SevenNet-0 (machine-learned potential) gives orthorhombic Cs2PdS2 in Immm, no. 71 a lowest ω_opt(Γ) (< 0 if imaginary) of 41.18 cm⁻¹.
MACE-MPA-0 (machine-learned potential) predicts that tetragonal AgZnCdTlS4 in I-4, no. 82 has a mean atomic volume of 24.6 Å³ per atom.